First-principles data

Q: What does PW91 give for L12 Pt3Pb in Pm-3m?
A: The electronic density of states near the Fermi level (within about 0.2 eV) is 0.285 states/eV per atom and the mean Fermi velocity ⟨v<sub>F</sub>⟩ is 2.929 10⁵ m/s.

Task: estimate the DFT-r2SCAN result for a two-dimensional crystal of CuSnO<sub>2</sub>.
Answer: electronic density of states near the Fermi level (within about 0.2 eV) 0.213 states/eV per atom

Task: estimate the RPBE result for NaCl-type ZnSe.
Answer: electronic density of states near the Fermi level (within about 0.2 eV) 0.190 states/eV per atom and mean Fermi velocity ⟨v<sub>F</sub>⟩ 4.348 10⁵ m/s

Task: estimate the PBE+D3(BJ) result for LiMg<sub>2</sub>Ag in Fm-3m, no. 225.
Answer: electronic density of states near the Fermi level (within about 0.2 eV) 0.332 states/eV per atom and mean Fermi velocity ⟨v<sub>F</sub>⟩ 10.47 10⁵ m/s

Q: What does DFT (LDA) give for MgLu in Pm-3m?
A: The electronic density of states near the Fermi level (within about 0.2 eV) is 1.144 states/eV per atom and the mean Fermi velocity ⟨v<sub>F</sub>⟩ is 3.558 10⁵ m/s.

Q: What does DFT-PBE give for FeSi in Fm-3m (remark: not the ground state)?
A: The electronic density of states near the Fermi level (within about 0.2 eV) is 1.467 states/eV per atom, the mean Fermi velocity ⟨v<sub>F</sub>⟩ is 2.652 10⁵ m/s, the spin polarisation of the electronic states near the Fermi level is -60.16 %, the largest atomic spin magnetic moment is 1.470 Bohr magnetons and the ΔE relative to P213 is 756.8 meV atom⁻¹.

Task: estimate the DFT-PBEsol result for TiNbCo<sub>6</sub> in P4/mmm, no. 123 (-2% uniaxial strain along [001]).
Answer: electronic density of states near the Fermi level (within about 0.2 eV) 1.090 states/eV per atom, E<sub>strain</sub> 3.427 meV atom⁻¹ and uniaxial stress (tension positive) -4.611 GPa

Q: What does rev-vdW-DF2 give for ordered Sn<sub>0.125</sub>Ge<sub>0.25</sub>Si<sub>0.625</sub> in P3m1, no. 156 (-1.6% biaxial strain in the (0001) plane)?
A: The electronic density of states near the Fermi level (within about 0.2 eV) is 0.140 states/eV per atom.

Q: What does DFT-PBEsol give for Sc<sub>2</sub>InB<sub>2</sub>N<sub>5</sub> in Immm, no. 71 (at 6 GPa)?
A: The electronic density of states near the Fermi level (within about 0.2 eV) is 0.118 states/eV per atom.

Task: estimate the DFT-PBE result for RhAl3 in Pm-3m (+1% uniaxial strain along [111]).
Answer: electronic density of states near the Fermi level (within about 0.2 eV) 0.327 states/eV per atom, mean Fermi velocity ⟨v<sub>F</sub>⟩ 6.016 10⁵ m/s, E<sub>strain</sub> 0.513 meV atom⁻¹ and uniaxial stress (tension positive) 1.102 GPa

Task: estimate the RPBE result for FeCoNi<sub>2</sub>B<sub>2</sub> in Fmm2, no. 42.
Answer: electronic density of states near the Fermi level (within about 0.2 eV) 0.881 states/eV per atom, spin polarisation of the electronic states near the Fermi level -38.00 % and largest atomic spin magnetic moment 1.990 Bohr magnetons

Q: What does DFT-r2SCAN give for Co<sub>4</sub>C<sub>2</sub>AsCl in P-6m2, no. 187 (at 4 GPa)?
A: The electronic density of states near the Fermi level (within about 0.2 eV) is 0.385 states/eV per atom.